Simulation summary

r²SCAN gives SrTi7Ta8C16 (space group P-1) a ΔHf of -0.69 eV/atom. r2SCAN+rVV10 predicts that K3SbTe3 (space group P2_13) has a mass density of 3.78 g/cc, a decomposition energy ΔEd (compound minus competing phases) of -56 meV atom⁻¹ and a cohesive energy (E_coh) of 2.80 eV/atom. a search for hops corrected in HSE06 (with a learned potential, which alone relaxed some or all structures) gives ordered Ga0.75Al0.25N (space group Pm) (ion: Cu, by: interstitial, directions: 1) a copper interstitial migration energy along the most favorable pathway (HSE06) of 0.73 eV. r2SCAN+rVV10 gives BiInTe (space group P-3m1) an incompressibility of 24 GPa. r2SCANh gives AgBSe2 (space group I-42d) a volume of 19.0 Å3/atom. r²SCAN gives HfTi2N4 (space group Pnma) a total magnetic moment per atom of 0.00 μ_B/atom. r²SCAN predicts that Ti2PdCu2 (space group Immm) (spin-paired calculation) has a volume of 14.0 Å3/atom. r2SCAN+rVV10 gives CaFeC (space group P4/nmm) an interlayer slip barrier per unit area of 9.62 meV/Å² and a sliding energy barrier (higher value if there are two interlayer gaps) of 9.62 meV/Å². r2SCAN+rVV10 predicts that an Ag(i) center in ordered Mg0.25Cd0.75Te (space group Amm2) (remark: may include the filling of a band) has a binding energy Eb of one inserted Ag atom of -1.87 eV. r2SCAN+U, with Nd³⁺ and U = 5 eV predicts that Cs2AgNdBr6 (space group Fm-3m) (U: 5, valence: 3) has a highest filled 4f level in r2SCAN+U of -4.5 eV and a lowest empty 4f level in r2SCAN+U of 2.8 eV. r²SCAN gives La3Ir2(10-11) surface (space group R-3) a surface energy γ of 0.76 J/m^2. r2SCAN+rVV10 gives ScMn2Ga5 (space group I4/mmm) a mass density of 6.82 g/cc, a decomposition energy ΔEd (compound minus competing phases) of 7 meV atom⁻¹, a cohesive energy (E_coh) of 3.68 eV/atom and a D(EF) of 0.34 per eV per atom. HSE gives sodium dysprosium double tungstate (space group I-4) (remark: 4f levels left out) a computed smallest direct band-gap energy Eg,dir of 5.52 eV and a bandgap calculated with spin–orbit coupling (SOC) of 5.41 eV. RPBE gives MnCo7(111) surface (space group Fm-3m) an O adsorption energy (RPBE) of -0.33 eV, a ΔE_CO* (RPBE) of -1.58 eV and a RPBE adsorption energy difference ΔE_O − ΔE_CO of 1.24 eV. the study of doping limits (r2SCAN, against HSE06's band edges) predicts that lanthanum pentaphosphide (space group P2_1/m) has an n-type doping limit below the CBM of -0.904 eV. r²SCAN gives a dilute solid solution of beryllium in niobium hemicarbide (space group P-3m1) a solution energy of Be on the C site of 1.44 eV, a solution energy of Be on the C site at saturation of 1.89 eV and a volume change per Be atom substituting for C of 3.6 Å³. r2SCAN+rVV10 gives hexagonal close-packed lutecium(0001) surface a surface energy γ of 1.45 J/m^2. r2SCAN+rVV10 gives the (01-12) surface of Pd3Se2 (space group R32) a surface energy γ of 0.95 J/m^2. r²SCAN gives the (010) surface of Sn4Te3S (space group Pmn21) an ionisation energy of 4.44 eV. r²SCAN predicts that Zr8Si (space group I4/mmm) has an incompressibility of 101 GPa. r²SCAN predicts that epsilon-Ag2V4O11 (space group C2/m) has an electronic dielectric constant of 6.47, a minimum optical phonon frequency at q = 0 of 47 cm⁻¹ and a highest zone-centre vibrational frequency including the LO shift of 1016 cm⁻¹. the study of doping limits (r2SCAN+rVV10, against HSE06's band edges) gives Sn2As2Te5 (space group P-3m1) an n-type doping limit below the CBM of 0.58 eV and a p-type doping limit relative to the valence band maximum of -0.30 eV. the study of adsorption in HSE06+D4 (starting from r2SCAN's structures) gives Rh2HfAl(112) surface (space group I4/mmm) an adsorption energy of hydrogen from HSE06 with the D4 dispersion correction of -0.77 eV, an adsorption energy of sulfur from HSE06 with the D4 dispersion correction of -2.32 eV and a hydrogen adsorption energy minus sulfur adsorption energy using HSE06 with the D4 dispersion correction of 1.55 eV. r²SCAN gives VFe14Ge (space group Cmmm) a largest atomic magnetic moment of 2.82 μB, a μ_0M_s of 2.07 T and an absolute spin polarisation at the Fermi level of 37 %. the study of doping limits (r2SCAN, against HSE06's band edges) predicts that Mg2C3 (space group Pnnm) has an n-type doping limit below the CBM of -0.35 eV, a p-type doping limit relative to the valence band maximum of 0.44 eV and a larger of the n-type and p-type doping limits of 0.44 eV. r2SCAN+rVV10 predicts that La5RuTe4 (space group I4/m) has a ΔHf of -1.52 eV/atom. r2SCANh predicts that ordered BeTe0.5S0.5 (space group I-42d) has a total magnetic moment per atom of 0.00 μ_B/atom. HSE predicts that Ga2TeS2 (space group I4_1md) has a computed smallest direct band-gap energy Eg,dir of 3.14 eV and a bandgap calculated with spin–orbit coupling (SOC) of 2.87 eV. r2SCAN+rVV10 gives CdAl2Sb2Te (space group P3m1) a total magnetic moment per atom of 0.00 μ_B/atom. HSE predicts that Na2MgBr4 (space group I4/mmm) has a computed smallest direct band-gap energy Eg,dir of 4.77 eV. r2SCAN+rVV10 predicts that claudetite (As2O3) (space group P21/c) has an exfoliation energy without dispersion correction of 5.3 meV/Å². r2SCAN+rVV10 gives Cd5In2Te8(112) surface (space group I-4m2) a surface energy γ of 0.37 J/m^2.